{"formula": "L-Mg2NF", "case": "ε_biax = +2% in the (110) plane", "xc": "HSE06@PBE", "theoretical band gap [eV]": 3.3}
{"formula": "NaZnP", "sg": "P-6m2", "xc": "MS1", "formation energy [eV/atom]": -0.4}
{"formula": "Mg6Zn2N", "sg": "Fm-3m", "xc": "rev-vdW-DF2", "formation energy [eV/atom]": -0.3}
{"formula": "LiCuAl2SeTe3", "sg": "P1", "xc": "hybrid DFT (HSE06)", "highest zone-centre vibration of the computed cell [cm⁻¹]": 361.0, "energy of mixing from Cu2Al2SeTe3 and Li2Al2SeTe3 in the C2 structure [meV/atom]": 5.436}
{"formula": "ordered Ba0.2Sr0.4Ca0.4O", "sg": "C2/m", "xc": "hybrid DFT (HSE06)", "theoretical band gap [eV]": 4.5}
{"formula": "sphalerite-type CdTe", "xc": "evGW0@r2SCAN", "theoretical band gap [eV]": 1.6, "measured": "band gap = 1.44 eV (β, 300 K)"}
{"formula": "Nb4TiCN4", "sg": "P-6m2", "xc": "DFT (r2SCAN)", "density [g/cm³]": 7.521, "mean distance to the nearest neighbour [Å]": 2.208, "lattice constant a [Å]": 2.965, "lattice constant c [Å]": 14.14, "mean distance from the Ti site to its 6 nearest neighbours [Å]": 2.183}
{"formula": "Ti6In2ON", "sg": "Fm-3m", "xc": "hybrid DFT (HSE06)", "net magnetic moment [μB/atom]": 0.6}
{"formula": "Cs2AuCl", "sg": "Cmcm", "case": "-1.2% biaxial strain in the (001) plane", "xc": "hybrid DFT (HSE06)", "volume [Å³/atom]": 43}
{"formula": "BaPt2Cu4", "sg": "I4/mmm", "xc": "mBEEF", "density of states within about 0.2 eV of the Fermi level [states/eV per atom]": 0.375}
{"formula": "Y2CuSn", "sg": "P4/mmm", "xc": "PET-OMAD-S (machine-learned potential)", "volume [Å³/atom]": 23}
{"formula": "Hf3VP4", "sg": "P3m1", "xc": "HISS", "remark": "doubtful", "largest spin moment on one atom [μB]": 2.382}
{"formula": "Hf3ZrC4", "sg": "P-6m2", "xc": "DFT (r2SCAN)", "lattice constant a [Å]": 3.326, "lattice constant c [Å]": 10.52, "density [g/cm³]": 11.12, "mean distance to the nearest neighbour [Å]": 2.320}
{"formula": "Au3Ag", "sg": "Pmm2", "case": "under 4.5 GPa pressure", "xc": "EAM (force field)", "volume [Å³/atom]": 16}
{"formula": "GeSi10C", "sg": "P3m1", "xc": "SOGGA", "shear modulus (Hill average) [GPa]": 54.94, "Young's modulus (Hill average) [GPa]": 138.9, "elastic constant C11 [GPa]": 164.0, "elastic constant C12 [GPa]": 64.68, "elastic constant C13 [GPa]": 52.42, "elastic constant C33 [GPa]": 222.0}
{"formula": "Ti2PdSi2", "sg": "Immm", "xc": "PET-OMat-S (machine-learned potential)", "shear modulus (Hill average) [GPa]": 81.39, "Young's modulus (Hill average) [GPa]": 206.9, "Poisson's ratio (Hill average)": 0.271, "longitudinal speed of sound in a polycrystal [km/s]": 6.750, "transverse speed of sound in a polycrystal [km/s]": 3.784, "elastic Debye temperature [K]": 507.4}